Simulation summary

PBEsol gives Sc5B (scandium boride) (space group C2/m, #12) a theoretical bandgap of 0.00 eV.

r2SCAN+D4 predicts that the (100) surface of AgInS2 (silver indium sulfide) (space group Pmn21, #31) (4.1 Å thick film) has a theoretical bandgap of 1.90 eV. When bulk AgInS2 (orthorhombic) is measured, the band gap is 1.98 eV (bulk value).

HSE06 predicts that ordered Ag2HgSnSe0.5S3.5 (space group P1, #1) has a theoretical bandgap of 1.02 eV.

DD-RSH-CAM predicts that Ba2MgS2Br2 (space group Fmmm) has a theoretical bandgap of 4.21 eV.

HSEsol gives the (11-20) GaAl3BAs5 surface (space group R3m, #160) (7.8 Å thick film) a theoretical bandgap of 1.53 eV.

TM predicts that a (100) thin film of Pt4In intermetallic (film thickness ~9 Å, {310}-oriented with respect to the parent cubic axes) has a theoretical bandgap of 0.00 eV.

HSE06 predicts that Hf2WGa3 (space group R-3m) has a theoretical bandgap of 0.00 eV.

PBEsol gives the (001) surface of RuBiO4 (space group P21/c) (11.0 Å film) a theoretical bandgap of 0.00 eV.

HISS gives the (110) CsPSSe2 surface (space group Immm, #71) (5.7 Å thick film) a theoretical bandgap of 3.16 eV.

vdW-DF2 gives the (100) surface of Ti7Rh intermetallic (space group Immm, #71) (4.6 Å thick film) a theoretical bandgap of 0.00 eV.

PBEsol predicts that the (100) ordered Cd0.2Hg0.8S0.4Se0.6 surface (space group Imm2, #44) (6.4 Å thick film) has a theoretical bandgap of 0.81 eV.

HSE06 gives Al2AsSb (space group Pmc21) a theoretical bandgap of 1.54 eV.

HSE06 gives a (10-10) thin film of ordered TaW4.5Mo0.5 (thickness ≈ 8 Å, indexed as {211} in the underlying cubic cell, Nb substituted for the outermost W) a theoretical bandgap of 0.00 eV.

DD-RSH-CAM predicts that ordered Hg0.5Zn0.5S (space group I-42d, #122) has a theoretical bandgap of 1.90 eV.

HSE06 gives Hf4TiW intermetallic (space group Amm2, #38) a theoretical bandgap of 0.00 eV.

LDA predicts that the (11-20) ordered Cd0.25Hg0.75Se0.5Te0.5 surface (space group R3m, #160) (8.9 Å thick film) has a theoretical bandgap of 0.81 eV.

PBEsol gives FeBi2F8 (iron bismuth fluoride) (space group C2/m, #12) (remark: doubtful: the gap is so narrow that the bands may be crossed or inverted) a theoretical bandgap of 0.08 eV.

HSE06+D3(BJ) predicts that Sn3Se4S2 (space group Cm, #8) has a theoretical bandgap of 1.40 eV.

HSE06 gives the (001) surface of Ti2Al (space group Pnma) (12.6 Å film) a theoretical bandgap of 0.00 eV.

PBEsol gives BaTaSe3 (barium tantalum selenide) (space group P63/mmc, #194) a theoretical bandgap of 0.00 eV.

HSE06 predicts that MgCd2SSe2 (space group P3m1) has a theoretical bandgap of 1.11 eV.

vdW-DF2 gives a (010) film of TaMoSi (about 12 Å thick ({100} on the underlying tetragonal axes)) a theoretical bandgap of 0.00 eV.

LDA gives Co3Si (cobalt silicide) (space group Cmcm, #63) a theoretical bandgap of 0.00 eV. When Co3Si (phase not stated) is measured, the band gap is 0 eV (metallic, no gap).

HSE06 predicts that the (001) surface of Ca2W2N5 (calcium tungsten nitride) (space group C2/m, #12) (5.7 Å thick film) has a theoretical bandgap of 0.00 eV.